Simulation summary

We ran r2SCAN+rVV10 on Na2BiAs in P21/c and found that its average volume per atom is 27 Å^3/atom.